Within HSE, ordered Cs0.6Li0.4I (Pnma) is found to have a calculated band-gap energy of 4.7 eV.
Within r²SCAN, ScTa6Ge (Pm) is found to have a calculated band-gap energy of 0.0 eV.